Calculated properties

| Formula | Symmetry | Case | Method | E<sub>f</sub> of a 5 nm particle (ML-relaxed slabs, no DFT relaxation) [eV atom⁻¹] |
|---|---|---|---|---|
| SnF<sub>3</sub> | R-3, no. 148 | - | r2SCAN, with faces that PET-OMat relaxed and DFT didn't | -2.552 |
| ThTe | Pm-3m, no. 221 | face: (1 0 0) | r2SCAN+rVV10, with faces that PET-OMat relaxed and DFT didn't | -1.126 |
| KLaS<sub>2</sub> | R-3m, no. 166 | - | r2SCAN, with faces that PET-OMat relaxed and DFT didn't | -2.113 |
| CsCl-type RuSi | Pm-3m | face: (1 0 0) | r2SCAN+rVV10, with faces that PET-OMat relaxed and DFT didn't | -0.513 |
| ScAlF<sub>6</sub> | R-3, no. 148 | - | PBEsol, with faces that PET-OMat relaxed and DFT didn't | -3.693 |
| ZrS | P4/nmm, no. 129 | - | r2SCAN, with faces that PET-OMat relaxed and DFT didn't | -1.598 |
| tetragonal LaNbO<sub>4</sub> | - | - | r2SCAN, with faces that PET-OMat relaxed and DFT didn't | -3.338 |
| EuCu<sub>2</sub>Te<sub>2</sub> | P-3m1, no. 164 | face: (0 0 1) | r2SCAN+rVV10, with faces that PET-OMat relaxed and DFT didn't | -0.722 |
| BiPO<sub>4</sub> | P2<sub>1</sub>/m, no. 11 | - | r2SCAN+rVV10, with faces that PET-OMat relaxed and DFT didn't | -2.096 |
| Ni<sub>3</sub>Cu<sub>2</sub>Be<sub>4</sub>Zn<sub>2</sub> | I4/mmm, no. 139 | - | r2SCAN, with faces that PET-OMat relaxed and DFT didn't | -0.168 |
| monoclinic AlNbO4 | C2/m | - | r2SCAN, with faces that PET-OMat relaxed and DFT didn't | -3.015 |
| KBiCo<sub>2</sub>O<sub>6</sub> | P312, no. 149 | - | r2SCAN, with faces that PET-OMat relaxed and DFT didn't | -1.252 |